Computed values

RPBE predicts that a Ge dangling bond bonded to two Si atoms and one Ge atom near the interface between SiO2 and fully relaxed Si0.5Ge0.5(001) (0.5 Å into the Si0.5Ge0.5 from interface 2, total charge 0, reaction: Ge-H + HCl → Ge-Cl + H2) (remark: one path at one site in one model; the start differs between HSE06 and r2SCAN; not checked against measurements) has an energy of the initial state relative to the neutral passivated site alone and HCl in the gas of 1.85 eV.

r2SCAN meta-GGA gives a Si dangling bond (backed by two Si and one O) near the interface of SiO2 on Si(001) (1.2 Å into the Si from interface 1, total charge 0, reaction: Si-H + HCl → Si-Cl + H2) (remark: one path at one site in one model; the reactants have a lower arrangement; not checked against measurements) an energy of the initial state relative to the neutral passivated site alone and HCl in the gas of 0.53 eV.